Formula	Space group	expt.	Theory	Formation enthalpy [eV/atom]
LiN₄	No. 141	-	r²SCAN+rVV10	-0.2
SmTa₂₆C₂₇	No. 8	-	r²SCAN	-0.6
Ca₂LaMg₂Ge₂O₈(AsO₄)	No. 73	-	r²SCAN	-2.7
Ag2O	Ibam	Ag2O (Pn-3m): formation enthalpy -30.56 kJ/mol (298 K)	r²SCAN	-0.1
NaBa14GdNi16O32	Pm	-	r²SCAN+U	-2.0
Ca₂Sn	No. 189	-	r²SCAN+rVV10	-0.7
Ca₂HfGeO₆	No. 14	-	HSE	-2.9
YGeTe	No. 164	-	r²SCAN+rVV10	-1.0